DFT results

Ba$_3$BrPbSbSe$_2$ (space group Immm) by r²SCAN (remark: doubtful: the cell and its end members may not have kept one structure) => alloy formation enthalpy from the I4/mmm parent compounds Ba$_{4}$SbSe$_{2}$Br and Pb$_{4}$SbSe$_{2}$Br 8.347 meV/atom